Computed values

harmonic transition-state theory on r²SCAN+rVV10//rev-vdW-DF2 run on the reaction Al(CH3)Cl* → AlCl* + CH3* on Ru(0001) (remark: the same calculation in rev-vdW-DF2 missed its lab check on barriers; no saddle was found on the path) finished: decadic logarithm of the forward rate coefficient in s⁻¹ at 200 °C = 10.8, decadic logarithm of the forward rate coefficient in s⁻¹ at 300 °C = 11.2, decadic logarithm of the forward rate coefficient in s⁻¹ at 400 °C = 11.5, log10 of the site-normalized backward rate constant in s⁻¹ at unit coverages, 300 °C = 8.3
harmonic transition-state theory on r²SCAN+rVV10//rev-vdW-DF2 run on dissociation step *CHCHCCHCH → *CHCHC + *C2H2 on the (110) facet of Mo (remark: the same calculation in rev-vdW-DF2 missed its lab check on barriers) finished: decadic logarithm of the forward rate coefficient in s⁻¹ at 200 °C = 6.8, decadic logarithm of the forward rate coefficient in s⁻¹ at 300 °C = 7.9, decadic logarithm of the forward rate coefficient in s⁻¹ at 400 °C = 8.7, log10 of the site-normalized backward rate constant in s⁻¹ at unit coverages, 300 °C = -0.5